## Hg3F7 (C2/m)
r²SCAN results
magnetization M: 0.00 μB per atom

## Ra₂ThTiO₆ (Fm3̄m, cubic)
r2SCANh results
magnetization M: 0.00 μB per atom

## Li2Ni3AsO8 (R-3)
r2SCAN+U results
remark: the magnetic order is undecided
magnetization M: 0.21 μB per atom

## MgCoGa₂ (P2₁/c, monoclinic)
r2SCAN+rVV10 results
magnetization M: 0.00 μB per atom

## KMn₂Ta₂N₅ (Cmc2₁, orthorhombic)
r2SCAN+rVV10 results
magnetization M: 0.00 μB per atom

## NiMn₂WO₆ (R3, rhombohedral)
r2SCAN+U results
magnetization M: 0.00 μB per atom

## Li2PdH4 (I4/mmm)
GGA-PBE results
magnetization M: 0.00 μB per atom

## Sr2CdUO6 (P21/c)
r2SCAN+U results
magnetization M: 0.00 μB per atom

## Ba3MnO4 (Immm)
r2SCAN+U results
magnetization M: 0.00 μB per atom

## UPt (Cmcm)
r²SCAN results
magnetization M: 0.00 μB per atom
observed: saturation moment per atom = 0.1 μB (CrB type, approximate, magnetization)

## cubic CsK₂Sb
r²SCAN results
magnetization M: 0.00 μB per atom

## CaPb₃N (Pm3̄m, cubic)
GGA-PBE results
magnetization M: 0.09 μB per atom

## FeCrTeO₆ (P4̄2₁m, tetragonal)
r2SCAN+U results
magnetization M: 0.00 μB per atom

## Er₃O₃BrCl₂ (C2/m, monoclinic)
GGA-PBE results
remark: 4f moments left out
magnetization M: 0.00 μB per atom

## Ag2CdSe2 (P-3m1)
r2SCAN+rVV10 results
magnetization M: 0.00 μB per atom

## NiFeSe₂ (P4/nmm, tetragonal)
r²SCAN results
magnetization M: 0.00 μB per atom

## Cs₂Be₃S₄ (Ibam, orthorhombic)
HSE results
magnetization M: 0.00 μB per atom

## LiNbB₄ (P6/mmm, hexagonal)
r²SCAN results
magnetization M: 0.00 μB per atom

## Pd₂PtCu (P4/nmm, tetragonal)
r²SCAN results
remark: the magnetic order is undecided
magnetization M: 0.13 μB per atom

## KMnVO₄ (P321, trigonal)
GGA-PBEsol results
magnetization M: 0.00 μB per atom

## NaPb₃ (P6₃/mmc, hexagonal)
DFT-LDA results
magnetization M: 0.00 μB per atom

## NbNiAs (Pnma, orthorhombic)
GGA-PBE results
magnetization M: 0.00 μB per atom

## UVF6 (R-3)
r2SCAN+U results
magnetization M: 0.62 μB per atom

## Fe2Ru6AlSi3 (P4/mmm)
r²SCAN results
magnetization M: 0.00 μB per atom

## La₂TiTaN₅ (P4mm, tetragonal)
r²SCAN results
magnetization M: 0.00 μB per atom

## GdNBr₃ (F222, orthorhombic)
r²SCAN results
magnetization M: 0.00 μB per atom

## V₂MoRe (Fm3̄m, cubic)
r²SCAN results
magnetization M: 0.00 μB per atom

## MgAu₂O₄ (I4₁/amd, tetragonal)
r²SCAN results
magnetization M: 0.00 μB per atom

## Cs₂K₂BeP₂ (R3̄m, rhombohedral)
LAK results
magnetization M: 0.00 μB per atom

## La₃Ru₈B₆ (Fmmm, orthorhombic)
r²SCAN results
magnetization M: 0.00 μB per atom

## B8 MgTe
r2SCAN+rVV10 results
magnetization M: 0.00 μB per atom

## HfMo₃Mn₃ (P6̄m2, hexagonal)
r2SCAN+rVV10 results
magnetization M: 0.00 μB per atom